According to HSE06 hybrid DFT, the (001) facet of BaCrO4 (barium chromium oxide) in Cmcm, No. 63 (4.0 Å film) has a nearest-neighbor distance averaged over all atoms of 1.805 Å, a film thickness (nucleus to nucleus) of 2.560 Å and a separation of the closest pair of atoms of 1.619 Å.